First-principles data

crystal	space group	theory	remark	formation energy [eV per atom]	measured
Pb2ZnReO6	Fm-3m	GGA-PBE	-	-1.29	-
NbN	P6_3mc	SCAN	doubtful: it includes the strain energy of another functional's geometry	-0.91	NbN (phase not stated): formation enthalpy -59 kcal/mol (298 K)
KBaI3	P4/mbm	PW91	-	-1.90	-
MgZn2Te3	P3m1	GGA-PBEsol	-	-0.53	-
Ge2ZrSnO6	Fm-3m	GGA-PBEsol	-	-1.64	-
Mg3Zn5O8	Pm	DFT-LDA	doubtful: it includes the strain energy of another functional's geometry	-2.15	-
NaCl-type LaP	-	WC	-	-1.57	formation enthalpy -72.2 kcal/mol (NaCl type)
ordered Hf0.5Zr0.25Ti0.25O2	Amm2	GGA-PBE	doubtful: it includes the strain energy of another functional's geometry	-3.31	-
TiNbSi2	P4/mmm	DFT-LDA	-	-0.40	-
TiMo3	Cmmm	SevenNet-l3i5 (machine-learned potential)	-	-0.08	-
rock-salt HfN	Fm-3m	DFT-LDA	-	-2.15	formation enthalpy -88.2 kcal/mol (B1, 298 K)
GeNb3C3Sn	Pm	PET-MAD-S 1.6 (machine-learned potential)	-	0.29	-